Computed values

| crystal | symmetry | method | E$_f$ [eV/atom] |
|---|---|---|---|
| ZnRh₈GeSi₂ | Pm | r2SCAN | -0.5 |
| copper beryllium telluride Cu$_2$Be$_3$Te$_4$ | Pm | r2SCAN+rVV10 | -0.2 |
| thorium nickel boride Th$_2$NiB$_{10}$ | Pbam | r2SCAN | -0.6 |
| zirconium tin fluoride ZrSnF$_6$ | R$\bar{3}$ | r2SCAN+rVV10 | -3.4 |
| gallium hafnium niobium oxide GaHfNbO$_6$ | I$\bar{4}$ | HSE06 | -2.8 |
| SmNiB4 | Cmmm | r2SCAN | -0.6 |
| AcPb$_3$ intermetallic | Cmcm | r2SCAN | -0.4 |
| CuPt-ordered InAlP2 | R3m | r2SCAN | -0.5 |
| lanthanum yttrium gallium oxide La$_3$YGa$_4$O$_{12}$ | R3c | r2SCAN | -2.9 |
| copper gallium vanadium oxide Cu$_3$Ga$_2$VO$_6$ | Cmcm | r2SCAN+U | -1.7 |
| sodium palladium hydride Na$_2$PdH$_4$ | P4/mmm | r2SCAN | -0.3 |
| hafnium nitride Hf$_4$N$_5$ | I4/m | r2SCAN | -1.9 |